DFT results

Formula	Symmetry	System	Theory	Remark	Result	experimental value
BaNiO2	Cmcm	-	r²SCAN+U	-	bulk modulus 85 GPa	-
trigonal AlGeP	P3m1	-	r²SCAN+rVV10	-	bulk modulus 85 GPa	-
tetragonal Ni$_{2}$Sb$_{2}$Tb	P4/nmm	-	DFT (r2SCAN)	4f moments left out	magnetic moment 0.0 μB per atom	-
tetragonal CuDyOSe	P4/nmm	-	DFT (r2SCAN)	-	volume 16 Å³ per atom	-
Ga16Sn7OsO32	Cm	-	r²SCANh	-	calculated band gap 1.6 eV	-
zincblende magnesium sulfide	-	-	r²SCAN+rVV10	-	density 2.08 g/cm³; cohesive energy 4.09 eV/atom	MgS (Fm-3m): density = 2.68 g/cm³ (pycnometry), cohesive energy = 4 eV per atom (from formation heats)
monoclinic GeO$_{6}$Te$_{2}$	P2$_{1}$/c	-	G0W0 with the Bethe-Salpeter equation (from r²SCAN)	-	calculated optical gap by G0W0 and the Bethe-Salpeter equation 5.39 eV; energy of the lowest direct exciton by G0W0 and the Bethe-Salpeter equation 5.43 eV; calculated binding energy of the exciton that the optical gap counts 0.89 eV	-
orthorhombic C$_{2}$SiZr$_{4}$	Cmcm	-	a learned potential, on slabs that it relaxed and DFT didn't	-	mean surface energy of the equilibrium shape, from slabs that a learned potential relaxed and DFT didn't 2.265 J/m²; share of the equilibrium shape on its main form of face, from slabs that a learned potential relaxed and DFT didn't 44 %; flatness of the equilibrium shape, from slabs that a learned potential relaxed and DFT didn't 1.02; elongation of the equilibrium shape, from slabs that a learned potential relaxed and DFT didn't 1.05; sphericity of the equilibrium shape, from slabs that a learned potential relaxed and DFT didn't 0.92	-
orthorhombic GeNiZr	Pnma	(101) slab	RPBE	-	adsorption energy of H by RPBE -0.84 eV	-
trigonal Bi$_{2}$FeO$_{6}$	P321	(30$\bar{3}$2) slab	DFT (r2SCAN)	-	surface energy 0.6 J/m²	-
olivine-type Ca$_{2}$S$_{4}$Sn	-	(100) slab	the study of adsorption in HSE06 (starting from r²SCAN+rVV10's structures)	-	adsorption energy of H by HSE06 0.83 eV	-
cubic Bi$_{2}$Ti$_{2}$O$_{7}$ (bismuth pyrotitanate)	Fd$\bar{3}$m	(331) slab	DFT (r2SCAN)	perhaps lowered by a distortion	surface energy 0.8 J/m²	-
monoclinic Ca$_{2}$Ga$_{2}$GeO$_{7}$	P2$_{1}$	-	DFT (r2SCAN)	-	static dielectric constant 14	-
trigonal Al$_{4}$C$_{4}$Hf	P$\bar{3}$m1	-	DFT (r2SCAN)	-	bulk modulus 188 GPa	-
ZrCuCd	Cmcm	-	DFT (r2SCAN)	-	volume 18 Å³ per atom	-
orthorhombic GaLuPd	Pnma	(210) slab	DFT (r2SCAN)	on (210), S next to Lu, H to Ga, Lu and Pd	energy of H2S's fragments side by side in r2SCAN -2.11 eV	-